Simulation summary

Crystal & Symmetry & Functional & Remark & Result \\
\hline
Y$_2$CuAl & No. 123 & PET-OMAD-S (machine-learned potential) & without LO-TO splitting & highest phonon wavenumber at q = 0 (without LO–TO splitting) 241 cm⁻¹ \\
Y2Cu3Zn & Cm & MACE-MPA-0 (machine-learned potential) & - & G$_{VRH}$ 23.24 GPa; polycrystalline Young's modulus (Hill) 63.01 GPa; Poisson's ratio ν$_H$ in the Hill approximation 0.356; polycrystalline longitudinal sound velocity 4.018 km s⁻¹; polycrystalline transverse sound velocity 1.900 km s⁻¹; Debye temperature derived from elastic moduli 240.0 K \\